Simulation summary

1. amorphous In-Ga-Zn oxide (In:Ga:Zn = 1:1:4), In atom (neighbours O at 2.07, 2.12, 2.14, 2.16 and 2.26 Å; nearest metal Zn at 2.99 Å; 2.5 Å from the defect) at an O vacancy holding two H (charge +1; as two H on metals; the missing O was bonded to 2 In and 2 Zn; nearest metals Zn at 2.0 Å, In at 2.0 Å, Zn at 2.2 Å, In at 2.9 Å and Ga at 3.0 Å): LAK on r2SCAN geometries (remark: a learned potential made the glass; the structure isn't a minimum in HSE06; the isotropic part lacks core polarization; this form is never the stable one in HSE06) isotropic ¹¹⁵In hyperfine coupling -83.9 MHz, principal ¹¹⁵In hyperfine value (smallest in size) -81.0 MHz, principal ¹¹⁵In hyperfine value (middle in size) -83.8 MHz, principal ¹¹⁵In hyperfine value (largest in size) -86.8 MHz
2. HfO2 (Pca2₁) doped with Si at 6.25% of the cation sublattice, biaxially strained (0%) (111) film, single Hf30Si2O64 SQS, coherent polarization reversal, O-crossing path through Pbcm (cation planes traversed): DFT-r2SCAN (remark: the same calculation in r2SCAN+rVV10 missed its lab check; real films switch at far lower fields) intrinsic coercive field from the path's steepest slope (forward) 19.7 MV/cm, intrinsic coercive field from the path's steepest slope (backward) 20.3 MV/cm
3. transition state of the gas-phase oxidative addition Mo(CH2CHCH2)Cp(CO) + CH3CH2I → Mo(CH2CHCH2)(C2H5)CpI(CO), singlet pathway: ωB97X-D3(BJ) magnitude of the imaginary frequency 485 cm-1, total Hirshfeld charge on the first reactant's atoms -0.05 e
4. atomic Cl adsorbed on aminated monoclinic HfO2(001), with 3.8 bridging NH2 and 3.8 bridging OH per nm², surface coverage 0.95 /nm²: ωB97M-V//r2SCAN+rVV10 (remark: not checked against measurements; the surface is metastable, as it has a lower form) adsorption energy (negative if bound) -1.15 eV, adsorption energy (against half a free Cl2 molecule) 0.10 eV
5. the aqueous equilibrium [As(OH)3] + C2H5NO2 ⇌ [As(C2H4NO2)(OH)2] + H2O, ligand, in any protonation state: glycinate: r2SCAN-D4/SMD//B3LYP-D4 with 12 explicit outer waters (remark: not checked against measurements, and ωB97M-V/SMD's mean absolute error on binding constants is 1.8 log units; a structure keeps a stray imaginary mode) log10 of the equilibrium constant at 25 °C -5.9
6. a free-standing (001) film of 6 cation layers cut from polar orthorhombic (Pca21) Hf0.5Zr0.5O2, polar axis c, Hf and Zr in alternate planes, 1×2 cell, with 1 × (F⁻ added on the positive face and O replaced by F on the negative face) per 53 Å² cell: LDA on r2SCAN+rVV10 geometries (remark: not checked against measurements; includes the effect of the field from its faces' net charge; rough, as the bare film leaves this phase) energy change from the bare film (per pair of charges put on the faces, taking up HF and giving off H2O, negative if favorable) -1.854 eV
7. Ir_4 cluster adsorbed on Cu(100), minimum-energy configuration found, non-reacted with the surface: RPBE (remark: the same calculation in r2SCAN+rVV10 missed its lab check; a larger cell may hold a lower, longer shape; rests on an intact structure that is metastable against reacting with the surface) energy to detach one atom as an isolated adatom 1.16 eV
8. β-Si3N4(0001) covered with NH2 (6.0 nm⁻²) and NH (6.0 nm⁻²), band of the antisymmetric N-H stretch of weakly hydrogen-bonded NH2 bonded to Si (2 modes per cell) at the reacting site before the step N-H* + SiMe3Cl → N-SiMe2Cl* + CH4, cell covering 1.5 square nanometres: DFT-PBEsol (remark: not checked against measurements; rough, from few k-points) infrared intensity (per cell, summed over both in-plane directions) 73 km/mol